{"compound": "PdNiPtSi2", "space_group": "Pmc21", "system": "+1.2% biaxial strain in the (100) plane", "method": "r2SCAN+SOC", "theoretical band gap [eV]": 0.00}
{"compound": "Ta4Ir5Bi5", "space_group": "I-4", "system": "on the lattice of Ta4Ir5Sb5", "method": "GGA-PBEsol", "theoretical band gap [eV]": 0.69}
{"compound": "HfPtAu7", "space_group": "Imm2", "method": "r2SCAN+SOC", "theoretical band gap [eV]": 0.00}
{"compound": "Hg4Se3Te", "space_group": "R3m", "system": "on the lattice of Cd4Se3Te", "method": "HSE", "theoretical band gap [eV]": 0.00}
{"compound": "TiW3C2N2", "space_group": "P3m1, #156", "system": "cell parameters taken from CrW3C2N2", "method": "HSE", "theoretical band gap [eV]": 0.00}
{"compound": "CsGeI2Br", "space_group": "Pmmm, #47", "method": "HSE06@PBE", "theoretical band gap [eV]": 2.13}
{"compound": "Hf2MoMn3", "space_group": "R-3m, #166", "method": "DFT-LDA", "theoretical band gap [eV]": 0.00}
{"compound": "CoN", "space_group": "F-43m", "system": "-2% biaxial strain in the (110) plane", "method": "r²SCAN", "theoretical band gap [eV]": 0.00}
{"compound": "Ba2IrNiCd4", "space_group": "Amm2", "method": "GGA-PBEsol", "theoretical band gap [eV]": 0.00}
{"compound": "YScTi2V2Ir4", "space_group": "C222, #21", "system": "biaxially strained by -3% in the (001) plane", "method": "HSE", "theoretical band gap [eV]": 0.00}
{"compound": "ordered Zn1.5Cd0.5GaNO2", "space_group": "P1, #1", "system": "+1.5% [100] uniaxial strain", "method": "TASK", "theoretical band gap [eV]": 1.89}
{"compound": "KScHfTiO6", "space_group": "F-43m", "method": "HSE", "theoretical band gap [eV]": 2.40}
{"compound": "BaAsTe2F", "space_group": "C2/m, #12", "method": "HSE06+D3(BJ)", "theoretical band gap [eV]": 0.40}
{"compound": "Nb3Ru4Al", "space_group": "R-3m, #166", "method": "DFT-LDA", "theoretical band gap [eV]": 0.00}
{"compound": "Li4CdN2", "space_group": "C2/m, #12", "system": "biaxially strained by +1.2% in the (0001) plane", "method": "HSE", "theoretical band gap [eV]": 1.51}
{"compound": "Pb2HgS2Cl2", "space_group": "C2/m, #12", "system": "+3% (001) biaxial strain, out-of-plane dimension fixed", "method": "HSE", "theoretical band gap [eV]": 2.94}